formula, symmetry, case, functional, remark, result, experimental value
Os2CaO6, "Pnma, orthorhombic", -, r2SCANh, -, V/N 11.8 Å3/atom, -
CdCaO2, "P4/mmm, tetragonal", -, DFT-r2SCAN, -, ρ 5.74 g/cm3; energy above the convex hull of competing phases 2 meV per atom; cohesion energy 4.45 eV atom⁻¹, -
MoCu2O6, "Pbcn, orthorhombic", -, DFT-r2SCAN, -, V/N 10.1 Å3/atom, -
Bi7CoSc, "P6_3/mmc, hexagonal", -, r2SCAN+rVV10, the magnetic order is undecided, net spin moment 0.00 μ_B/atom, -
AuCrTiMoO6, P21/c, -, r2SCAN+U, -, formation energy -2.21 eV atom⁻¹, -
MnP-type cobalt monoarsenide, -, -, r2SCAN+rVV10, -, ρ 8.50 g/cm3; cohesion energy 4.24 eV atom⁻¹; electronic density of states at the Fermi level N(EF) 0.349 per eV per atom, "density 8.22 g/cm³ (orthorhombic, 298 K)"
trigermanium tetranitride (Ge3N4), "Cmmm, orthorhombic", -, DFT-r2SCAN, -, formation energy 0.07 eV atom⁻¹, "Ge3N4 (phase not stated): formation enthalpy -15.1 kcal/mol, or -0.0935 eV/atom (298 K)"
Co3TiB2, "P6/mmm, hexagonal", -, DFT-r2SCAN, the magnetic order is undecided, highest magnetic moment on any atom 0.52 Bohr magnetons; μ_0M_s 0.00 T; magnitude of the spin polarization at the Fermi level 0.00 %; energy change from FM to the most stable non-FM ordering -2.3 meV per magnetic atom, -
As4Te4 (210) surface, "P2_1/c, monoclinic", -, r2SCAN+rVV10, -, surface energy γ 0.21 J m-2, -
TcW4, "R-3m, rhombohedral", -, DFT-r2SCAN, -, formation energy 0.04 eV atom⁻¹, -
Co4Pd12S7, I-43m, "double counting: fixed, bands: pbesol, kelvin: 600", PBEsol+DMFT at 600 K with a fixed double counting, -, "minimum of the magnetic-ion character at the VBM and at the CBM (DMFT, 0 if gapless or if the gap is set by a wide band) 0.00 %", -
HfAg2O3, "P6_3, hexagonal", -, DFT-r2SCAN, -, ρ 8.17 g/cm3; energy above the convex hull of competing phases 31 meV per atom; cohesion energy 5.38 eV atom⁻¹, -
PdMgY2O5, "Pna2_1, orthorhombic", -, DFT-r2SCAN, -, net spin moment 0.00 μ_B/atom, -
Rh2CoSe4, "Fd-3m, cubic", -, DFT-r2SCAN, -, formation energy -0.48 eV atom⁻¹, -
YSbSe4, "P-3m1, trigonal", -, r2SCAN+rVV10, -, V/N 26.2 Å3/atom, -
Ca2CuSnGeAs, P21/m, -, DFT-r2SCAN, -, ρ 4.57 g/cm3; energy above the convex hull of competing phases 122 meV per atom; cohesion energy 3.64 eV atom⁻¹; electronic density of states at the Fermi level N(EF) 0.11 per eV per atom, -